DFT results

Pd₇Ga₂Sn (space group #139) by r²SCAN -> 450 nm reflectance 56 %, 550 nm reflectance 58 %, 633 nm reflectance 59 %, 650 nm reflectance 60 %